Within GGA-PBE, a 2D form of ordered SnPtSe2.5S1.5 (remark: doubtful: it includes the strain energy of another functional's geometry) is found to have an energy of mixing from SnPtS4 and SnPtSe4 as such sheets of 16.75 meV/atom.

A 2D form of SnPtSe2S2 was studied in MACE-MPA-0 (machine-learned potential), where its energy of mixing from SnPtS4 and SnPtSe4 as such sheets equals 21.33 meV/atom.